First-principles data

CaPd2Si2 in I4/mmm, #139, arsenic incorporated on the silicon sublattice, 1-in-10 replacement by WC => electronic density of states near the Fermi level (within about 0.4 eV) 0.502 states/eV per atom
Zr2Ga in I4/mcm, #140, germanium incorporated on the gallium sublattice, x_Ge = 25% by vdW-DF-C09 => electronic density of states near the Fermi level (within about 0.4 eV) 0.891 states/eV per atom
Si4Ge3Sn in P3m1, #156, neutral native germanium interstitial, 32-atom simulation cell by r2SCAN => electronic density of states near the Fermi level (within about 0.4 eV) 0.124 states/eV per atom
NbWGeSi3 in Pm, #6 by r2SCAN+SOC => electronic density of states near the Fermi level (within about 0.4 eV) 0.247 states/eV per atom
Nb3Au in Fm-3m, #225 by PBE => electronic density of states near the Fermi level (within about 0.4 eV) 1.031 states/eV per atom, direction-averaged Drude plasma frequency 4.964 eV, orientation-averaged ρλ product 8.346 10⁻¹⁶ Ω m², mixing energy relative to Nb and Au in the Im-3m structure 44.97 meV atom⁻¹
rock-salt zirconium(III) nitride in Fm-3m, #225, neutral hydrogen in an interstitial position, 54-atom simulation cell by r2SCAN => electronic density of states near the Fermi level (within about 0.4 eV) 0.305 states/eV per atom
CoNiSi4 in R-3m, #166 by PBE => electronic density of states near the Fermi level (within about 0.4 eV) 0.182 states/eV per atom
MoAl12 in Im-3, #204, neutral native aluminum interstitial, 26-atom simulation cell by LDA => electronic density of states near the Fermi level (within about 0.4 eV) 0.300 states/eV per atom
Ga2CO in P3m1, #156, nitrogen incorporated on the carbon sublattice, 1-in-9 replacement by PBEsol => electronic density of states near the Fermi level (within about 0.4 eV) 0.073 states/eV per atom
ZrTiNO in R3m, #160 by LDA => electronic density of states near the Fermi level (within about 0.4 eV) 0.412 states/eV per atom
MnFe2Ge in R-3m, #166 by PBE (remark: doubtful) => electronic density of states near the Fermi level (within about 0.4 eV) 0.780 states/eV per atom, largest atomic spin magnetic moment 2.543 μ_B
Ti5C2N3 in C2/m, #12, oxygen incorporated on the carbon sublattice, 1-in-6 replacement by PBEsol => electronic density of states near the Fermi level (within about 0.4 eV) 0.349 states/eV per atom
niccolite (nickel monoarsenide), (11-20) facet, film thickness 3.6 Å by vdW-DF-C09 => electronic density of states near the Fermi level (within about 0.4 eV) 0.547 states/eV per atom
CSi2 in C2/m, #12 by GFN1-xTB (tight binding) => electronic density of states near the Fermi level (within about 0.4 eV) 0.104 states/eV per atom
Hf2ZrCN in R3m, #160, boron incorporated on the carbon sublattice, x_B = 25% by r2SCAN+rVV10 => electronic density of states near the Fermi level (within about 0.4 eV) 0.481 states/eV per atom
Ru in Fm-3m, Fe substituting for Ru, 1 in 27 by PBEsol => electronic density of states near the Fermi level (within about 0.4 eV) 1.034 states/eV per atom, spin polarization around the Fermi energy -2.09 %, net spin magnetic moment per cell 1.26 μ_B, largest atomic spin magnetic moment 1.833 μ_B